Calculated properties

Mo(cyclo[CCHCHCHCH]) adsorbed at the (110) face of Mo
functional: optB88-vdW//rev-vdW-DF2
remark: the same calculation in rev-vdW-DF2 missed its lab check
formation energy (against Mo(s), CH4(g) and H2(g)): 5.11 eV

an intermediate of the gas-phase ligand exchange TiF4 + Al(CH3)2Cl → TiClF3 + Al(CH3)2F, singlet, with both the old and the new bonds
functional: PBE0-D3(BJ)//ωB97X-D3(BJ)
remark: not checked against measurements
enthalpy at 298 K relative to the separated reactants: -82.4 kJ/mol

reduced-density amorphous InGaZnO4 (ρ = 4.75 g cm⁻³), Zn atom (bonded to 4 O at 1.90 to 2.06 Å), melt-quench model no. 4, without defects
functional: r²SCAN
remark: such values missed their lab check; a learned potential made the glass
quadrupole coupling C_Q of ⁶⁷Zn: 35.3 MHz
field-gradient asymmetry η: 0.34

B3-type GaN with Sc at 66.7% cation-site occupancy, no applied stress, one SQS realization with cell contents Sc32Ga16N48
functional: GGA-PBEsol
lattice constant a: 4.730 Å

a-SiO2 with an OH site density of 4.1 sites/nm², reaction OH* + iPrOH → OiPr* + H2O (iPrOH = isopropanol), cell footprint 1.45 nm²
functional: ωB97M-V//r2SCAN+rVV10
remark: not checked against measurements; one patch of a glass that a learned potential made; the slab has a lower form
reaction energy (from the separated reactants to the separated products): -0.19 eV

isolated system of one neutral vanadium atom and one neutral zirconium atom, pair energy minus the sum of the isolated-atom energies, lowest state found
functional: scalar-relativistic MP2
remark: not checked against measurements
interaction energy (0.9 Å apart): 175.6 eV
interaction energy (1 Å apart): 105.0 eV
interaction energy (1.1 Å apart): 61.59 eV
interaction energy (2 Å apart): -1.333 eV

a free-standing (111) film of 4 cation layers cut from polar orthorhombic (Pca21) HfO2, polar axis c, with 1 × (OH⁻ added on the positive face and H⁺ added on the negative face) per 45 Å² cell
functional: LDA on r2SCAN+rVV10 geometries
remark: not checked against measurements
surface energy (mean of both faces, relative to the crystal and free H2O at 0 K): 1.2 J/m2
energy relative to the bulk monoclinic (P21/c) phase and free H2O at 0 K: 458.4 meV per cation
energy of the crystal that it was cut from relative to the bulk monoclinic (P21/c) phase: 48.6 meV per cation
energy change from the bare film (per pair of charges put on the faces, taking up H2O, negative if favorable): -2.596 eV

the gas-phase dissociative ionization e⁻ + Hnacnac → nacnac⁺ (rearranged) + H + 2 e⁻, parent molecule: N,N'-dimethyl-2,4-pentanediimine (enamine), nacnac: the neutral radical of the N,N'-dimethyl-2,4-pentanediiminato ligand
functional: r2SCAN-D4//ωB97X-D3(BJ)
thermochemical threshold energy at 0 K: 8.29 eV

thermal ALD cycle Rh(CH2CHCH2)(CO)2 → purge → Al(CH3)3 → purge → H2 → purge for RhAl on the Al/Rh-terminated (110) surface of RhAl, doses: 10 Pa for 2 s then 100 Pa for 10 s then 100 Pa for 10 s, with 5 s purges
functional: a mean-field microkinetic model on rev-vdW-DF2 (worse than guessing on published processes)
remark: this model missed its lab check; the model has no sink for the precursor's carbon, so any that stays limits growth; self-limited growth, with solid C favoured
net Al growth per cycle (200 °C): 4.9 atoms/nm²
net Rh growth per cycle (200 °C): 4.9 atoms/nm²
net Al growth per cycle (300 °C): 8.5 atoms/nm²
net Rh growth per cycle (300 °C): 8.4 atoms/nm²

amorphous 5:1:6 indium-gallium-zinc oxide, O atom (bonded to 1 In, 1 Ga and 2 Zn at 1.83 to 2.25 Å), melt-quench model no. 2, without defects
functional: HSE06 on r2SCAN geometries
remark: such values missed their lab check; a learned potential made the glass
quadrupole coupling C_Q of ¹⁷O: 4.73 MHz

model native oxide of W: a-WO3, 4.1 OH nm⁻², bis(ethylcyclopentadienyl)ruthenium adsorbed on a full inhibitor layer of trimethoxy(propyl)silane (bound by Si(nPr)(OMe)3 + H* → SiC5H13O2* + CH4O; 2.0 per nm²), in-plane cell area 1.46 nm², pressure of the gas 10 Pa
functional: transition-state theory on optB88-vdW//r2SCAN+rVV10
remark: not checked against measurements; one patch of a glass that a learned potential made; with estimated vibrations
log10 of the equilibrium fractional coverage by the intact molecule, ignoring reactions (250 °C): -4.7

a free-standing (111) film of 5 cation layers cut from polar orthorhombic (Pca21) ZrO2, polar axis c, with 1 H2O taken up on each face per 46 Å² cell
functional: r2SCAN on r2SCAN+rVV10 geometries
remark: not checked against measurements; it may have no barrier to the lower form; sensitive to the arrangement of H; only metastable
vacuum level at the polarization's positive face minus that at its negative face: -1.55 eV

tantalum metal (No. 136), Ru solute
functional: r²SCAN
remark: this method missed its lab check
equilibrium activation energy of diffusion as an interstitial, from its most stable site: 4.44 eV

metal-ferroelectric-metal stack of (111)-oriented Pca2_1 Hf0.5Zr0.5O2 and V-terminated VN(111) at zero bias, tFE = 6 cation layers, ordered cations, B1-VN strained to the FE lattice, abrupt monodomain model, P vs. cubic fluorite
functional: PBEsol on r2SCAN+rVV10 geometries
remark: not checked against measurements; the electrode is strained by up to 6.9%; an electrode reconstructed
out-of-plane electric field in the film (negative if it opposes the polarization): -0.6 MV/cm

Si(100)-(2×1), with one F on each dimer atom, etch step (*Si)SiF3 + *Ge-F → *Si + *Ge + SiF4(g) (SiF4 leaving, with a neighbour's F; once the site has reacted with 2 F2; Ge in place of one of the site's Si neighbours), 1.18 nm² cell
functional: HSE06-D3(BJ)//r2SCAN+rVV10 with a ωB97M-V cluster correction
remark: not checked against measurements
reaction energy (to the adsorbed products, before desorption): -0.14 eV

silicon carbide (No. 186), (0001)-oriented surface, 4H polytype, 20.1 Å slab, relaxed in the 1×1 cell, cut between atomic planes 1.89 Å apart, with Si outermost on one side and C on the other, on the side cut with Si outermost, for the C atom 0.61 Å below the outermost atom
functional: r²SCAN
remark: may depend on the slab's thickness
outward displacement from the bulk site: 0.01 Å
lateral displacement from the bulk site: 0.00 Å
Bader charge: -2.74 e
shortest C-Si distance: 1.879 Å
atomic magnetic moment: 0.09 μB

A-type lanthanum(III) oxide, silver incorporated on the lanthanum sublattice
functional: r²SCAN
distance from the Ag atom to its nearest neighbour, O (charge +2): 1.99 Å
displacement of the Ag atom from the lattice site (charge +2): 0.99 Å
distance from the Ag atom to its nearest neighbour, O (charge 0): 1.98 Å
displacement of the Ag atom from the lattice site (charge 0): 1.03 Å
distance from the Ag atom to its nearest neighbour, O (charge -2): 2.30 Å
displacement of the Ag atom from the lattice site (charge -2): 0.34 Å

In at the [001] Σ13 (320) symmetric tilt grain boundary in fcc Cu, replacing copper 1.7 Å from the grain-boundary plane, one solute atom for every 0.69 nm²
functional: r²SCAN
remark: this method missed its lab check
segregation energy from a substitutional site in bulk Cu (negative if bound): -0.49 eV

aqueous [GeF(OH)3(H2O)], trigonal bipyramidal, singlet
functional: ωB97M-V/SMD//B3LYP-D4 with no outer waters
intrinsic atomic orbital charge on Ge: 1.80 e
intrinsic atomic orbital charge on the F ligand: -0.62 e
mean intrinsic atomic orbital charge per hydroxide ligand: -0.46 e
intrinsic atomic orbital charge on the water ligand: 0.20 e
intrinsic atomic orbital charge on the most positive H: 0.445 e

a-SiC:H with 42 at.% H (modeled as Si40C44H60), reaction Si-H + NH3 → Si-NH2 + H2 of one molecule with one Si-H bond, one representative 1.49 Å bond, attacked Si coordinated by 2 H and 2 C, leaving H by 1 Si
functional: rev-vdW-DF2 on r2SCAN+rVV10 geometries
remark: the same calculation in r2SCAN+rVV10 missed its lab check on reaction energies; the glass is a bond-switching model
reaction energy (from the free gas and the empty glass, with the by-product removed to the gas, negative if favourable): 0.00 eV

amorphous 2:1:1 indium-gallium-zinc oxide, O atom (bonded to 3 In and 1 Zn; to 2 In and 1 Zn without the defect; 3.63 Å from the defect) at interstitial H (charge -1; as a hydroxyl; nearest metals In at 2.7 Å, In at 2.8 Å, In at 2.9 Å, Ga at 2.9 Å and Ga at 2.9 Å)
functional: r²SCAN
remark: such values missed their lab check; a learned potential made the glass; metals trap two of the electrons, and in HSE06 such forms are almost never as stable as charge +1; includes a lasting rearrangement of the glass; the sign means little, as η is near 1
quadrupole coupling C_Q of ¹⁷O: 2.89 MHz
field-gradient asymmetry η: 0.93

reactant complex of the gas-phase reaction Ru(C2H5)Cp(CO)2 + C6H5OH → Ru(OC6H5)(C2H5)(CO)2 + CpH, singlet; second reactant: a molecular model of a phenolic hydroxyl; surface modeled: an oxidised carbon mask, or a resist
functional: r2SCAN-D4//ωB97X-D3(BJ)
remark: not checked against measurements
enthalpy at 298 K relative to the separated reactants: -29.8 kJ/mol

aqueous half-reaction [Cu(C4H5NO4)(H2O)3] + e⁻ ⇌ [Cu(C4H5NO4)(H2O)]⁻ + 2 H2O, ligand, in any protonation state: iminodiacetate
functional: ωB97M-V/SMD//B3LYP-D4 with 12 explicit outer waters
remark: the method's mean absolute error on like measurements is 0.19 V
standard reduction potential vs SHE: -0.37 V

HCN on Ru(0001)
functional: RPBE//rev-vdW-DF2
remark: the same calculation in rev-vdW-DF2 missed its lab check on binding energies
harmonic free energy of adsorption at 10 Pa (200 °C): 0.01 eV
harmonic free energy of adsorption at 10 Pa (300 °C): 0.26 eV
harmonic free energy of adsorption at 10 Pa (400 °C): 0.51 eV

antiparallel bilayer of HfS2 on H-MoTe2 in AbA CbA stacking, bottom-up stacking notation, uppercase anions, strained into a commensurate 1×1 cell
functional: optB86b-vdW
remark: not checked against measurements; rough, as the gap is nearly or fully closed; sensitive to the choice of valence shells
energy relative to AbA BaC stacking: -13.77 meV per unit cell
interlayer spacing between the facing atomic planes: 3.163 Å

freestanding (001)-oriented Hf0.5Zr0.5O2 thin film 6 cation layers thick, cut from the ferroelectric orthorhombic Pca2_1 phase, polar c axis, alternating Hf and Zr planes, 1 H2O adsorbed on each surface per 26 Å² cell, surfaces labeled by the as-cut polarization
functional: HSE06 on r2SCAN+rVV10 geometries
remark: not checked against measurements
energy of the crystal that it was cut from relative to the bulk monoclinic (P21/c) phase: 67.1 meV per cation

reaction Rh(cod)Cp(g) + 13 NH3(g) → Rh(s) + 13 HCN(g) + 43/2 H2(g), cod: 1,5-cyclooctadiene
functional: CCSD(T) with measured sublimation enthalpies
reaction enthalpy at 298 K: 21.80 eV

gas-phase reaction Pt(EtCp)Me3 → Pt(EtCp)Me2 + Me
functional: a collision-limit estimate on CCSD(T)//PBE0-D3(BJ)
remark: not checked against measurements
log10 of an upper bound on the high-pressure rate constant in s⁻¹ (200 °C): -5.7
log10 of an upper bound on the high-pressure rate constant in s⁻¹ (300 °C): -1.4
log10 of an upper bound on the high-pressure rate constant in s⁻¹ (400 °C): 1.6

the gas-phase dissociation Co(SiH3)(CO)4⁺ → Co(SiH3)(CO)3 + CO⁺
functional: ωB97M-V//ωB97X-D3(BJ)
remark: not checked against measurements; the double hybrid and the other functionals disagree
dissociation energy at 0 K: 7.98 eV

bare C54-TiSi2(001), C atom (bonded to 2 F and C, and to Si of the surface) of intact adsorbed hexafluorobutadiene, coverage 0.64 per nm²
functional: r2SCAN ΔSCF on r2SCAN+rVV10 geometries
remark: not checked against measurements; the thin slab distorts; the surface is metastable, as it has a lower form; at best metastable, as a reacted form is lower
core-level C 1s binding-energy shift (relative to C bonded to 2 F and C in gaseous C4F6, after adding the adsorbate-free surface's work function): -4.01 eV
initial-state part of the C 1s shift (relative to C bonded to 2 F and C in gaseous C4F6, after adding the adsorbate-free surface's work function): -0.94 eV
final-state (screening) part of the C 1s shift (relative to C bonded to 2 F and C in gaseous C4F6, after adding the adsorbate-free surface's work function): -3.07 eV

germanium (No. 227), strained along the (100) plane normal, no lateral cell relaxation
functional: RPBE
true tensile stress (at 18% tensile strain): 11.7 GPa
true tensile stress (at 21% tensile strain): 12.6 GPa
true tensile stress (at 24% tensile strain): 13.3 GPa
true tensile stress (at 27% tensile strain): 13.7 GPa
true tensile stress (at 30% tensile strain): 13.7 GPa
true tensile stress (at 33% tensile strain): 13.8 GPa

gas-phase ion-pair formation e⁻ + ZrCp(NMe2)2 → Zr(NMe2)2⁺ + Cp⁻ + e⁻
functional: B2GP-PLYP-D3(BJ)//ωB97X-D3(BJ)
remark: not checked against measurements
thermochemical threshold energy at 0 K: 8.14 eV